{"formula": "ZnIn2S2Se2", "sg": "#1", "case": "P-on-Se substitution (P(Se)) (site 2 of 2), 1 in 10", "xc": "PET-OMat-S (machine-learned potential)", "substitution energy [eV]": 1.81}
{"formula": "Sc4BiTe2S", "sg": "Pmmm", "xc": "PET-OMat-S (machine-learned potential)", "average volume per atom [Å3/atom]": 24.1}
{"formula": "Sn2Si3C2Ge3(100) surface", "sg": "#119", "case": "7.5 Å film", "xc": "vdW-DF3-opt1", "remark": "doubtful: it includes the strain energy of another functional's geometry", "surface energy σ [J/m^2]": 1.06}
{"formula": "CaMnNiP2", "sg": "#119", "xc": "MACE-MPA-0 (machine-learned potential)", "bulk modulus B [GPa]": 85}
{"formula": "Ta3VMn4Co8", "sg": "#221", "xc": "DFT (r2SCAN)", "electronic density of states near the Fermi level (within about 0.4 eV) [states/eV per atom]": 0.460, "spin polarisation near the Fermi level [%]": 74.51, "max. atomic spin moment m_s [μB]": 3.640, "mixing energy relative to TaMnCo2 and VMnCo2 in the Fm-3m structure [meV per atom]": 3.601}
{"formula": "NiCu2Al(100) surface", "sg": "#119", "case": "5.4 Å film", "xc": "WC", "WF [eV]": 4.61}
{"formula": "ScPd4Au5", "sg": "P-1", "case": "(001) surface, 18.2 Å film", "xc": "N12", "calculated energy band gap [eV]": 0.00}
{"formula": "MgMoF5", "sg": "#15", "case": "Ca-on-Mg substitution (Ca(Mg)), 1 in 4", "xc": "B3LYP", "remark": "not the ground state", "calculated largest energy gap near the Fermi level [eV]": 3.405, "calculated energy gap between occupied and unoccupied states [eV]": 3.405, "total magnetization of the cell [μB]": 12, "max. atomic spin moment m_s [μB]": 1.972}
{"formula": "MoRh4Pt4(100) surface", "sg": "#139", "case": "4.1 Å film", "xc": "MS-B86bl", "calculated energy band gap [eV]": 0.00}
{"formula": "W7Ag", "sg": "Cmmm", "case": "(010) surface, 11.1 Å film", "xc": "DFT-PBEsol", "WF [eV]": 4.84}
{"formula": "CsRbNbVN4", "sg": "#216", "xc": "hybrid DFT (HSE06)", "polycrystalline shear modulus in the Voigt-Reuss-Hill approximation [GPa]": 39.34, "Young's modulus E in the Hill approximation [GPa]": 105.7, "second-order elastic constant C11 [GPa]": 145.6, "second-order elastic constant C12 [GPa]": 95.87, "second-order elastic constant C44 [GPa]": 53.48, "Poisson's ratio from the Hill-averaged bulk and shear moduli": 0.343}
{"formula": "K2RbTlCd2Si2S8", "sg": "#16", "xc": "DFT (r2SCAN)", "heat of formation [eV per atom]": -1.04}
{"formula": "Al2In13Ga9Se24", "sg": "#157", "case": "middle pair", "xc": "SG4", "calculated largest energy gap near the Fermi level [eV]": 0.493, "calculated energy gap between occupied and unoccupied states [eV]": 0.493}
{"formula": "MgYAuCu(110) surface", "sg": "#216", "case": "7.1 Å film", "xc": "hybrid DFT (HSE06)", "calculated energy band gap [eV]": 0.00}
{"formula": "BaPdAgSb2", "sg": "#67", "case": "Sn-on-Sb substitution (Sn(Sb)) (4-fold site), 1 in 12", "xc": "PET-MAD-S 1.6 (machine-learned potential)", "substitution energy [eV]": 0.08}
{"formula": "SmScO3", "sg": "Pnma", "xc": "DFT (r2SCAN)", "max. atomic spin moment m_s [μB]": 4.848}